compound & symmetry & case & functional & result \\
\hline
H2O & P42nm & +1.2% uniaxial strain along [001] & DFT-LDA & electron effective mass m* 0.42 m_0 \\
Ru$_{3}$SiGe$_{4}$ & No. 156 & - & r2SCAN meta-GGA & average volume per atom 17.7 A^3/atom \\